PET-OMat-S+D3(BJ) (machine-learned potential) gives hafnium titanium zirconium oxide (HfTiZr2O8) (P-1) a volume of 12.2 Å³/atom.